Simulation summary

r2SCAN+rVV10 gives NbPbSe<sub>2</sub> (#187) an average volume per atom of 22.9 Å³ per atom. r²SCAN predicts that PtKC<sub>6</sub>Sb<sub>2</sub> (#156) has an average volume per atom of 17.7 Å³ per atom. Boltzmann equation in r2SCAN, with Ho's mass set to 45 gives double perovskite HoSr<sub>2</sub>SbO<sub>6</sub> (temperature: 300, mass of: Ho, mass: 45.0) a relative coherence contribution to the lattice thermal conductivity at room temperature (BTE, r2SCAN, one element's mass changed) of 12 %, a four-phonon contribution to the total scattering rate of heat-carrying phonons at room temperature with one element's mass modified (BTE, r2SCAN) of 9 % and a phonon MFP at 50% κ<sub>L</sub> accumulation at room temperature from the r2SCAN BTE with the atomic mass of one element modified of 37.1 nm. r2SCAN, of the electrons alone, at long wavelengths predicts that Tl2Hg3SeS3 (Cc) has a birefringence magnitude of 0.264 and a refractive index of 2.963. r2SCAN+D4 predicts that CuNBr (#164) has an average volume per atom of 21.4 Å³ per atom. r2SCAN, of the electrons alone, at long wavelengths predicts that Mg<sub>6</sub>SbPN<sub>2</sub> (#139) has a refractive index of 2.999 and a birefringence magnitude of 0.012. r²SCAN gives Zn<sub>3</sub>Ca (#194) a transport spin polarization (negative if minority spins dominate) of 0.0 %. linear response in PBEsol gives Os<sub>3</sub>ReY<sub>2</sub> (#194) an electron-phonon coupling constant λ of 1.19. r²SCAN gives SnZrO<sub>4</sub> (#30) an electronic contribution to the dielectric constant of 4.42, a lowest zone-center optical phonon frequency of 128 cm-1, a max. Gamma-point phonon frequency (incl. LO/TO splitting) of 770 cm-1 and a mean wavenumber of the polar vibrational modes of 237 cm-1. r²SCAN gives Tl<sub>3</sub>MgCa<sub>2</sub> (#123) a mass per unit volume of 7.40 g/cm³, an energy relative to the most stable decomposition products of 24 meV atom⁻¹, a cohesive energy of the solid of 2.39 eV atom⁻¹ and a N(E<sub>F</sub>) of 0.46 per eV per atom. r2SCAN+rVV10 predicts that ordered Pb<sub>2</sub>TaTe<sub>0.5</sub>Se<sub>1.5</sub> (#160) has an average volume per atom of 26.2 Å³ per atom. Boltzmann equation in PET-MAD, on a structure that the potential relaxed and DFT didn't gives RbBaI3 (Pnma) (temperature: 300) a κ<sub>C</sub>/(κ<sub>P</sub> + κ<sub>C</sub>) at room temperature (phonon BTE, ML potential) of 30 %, a four-phonon scattering rate normalized to the total rate for heat-carrying phonons at room temperature (BTE with MLP force constants) of 12 % and a κ-weighted median phonon MFP (MLIP, BTE, 300 K) of 8.6 nm.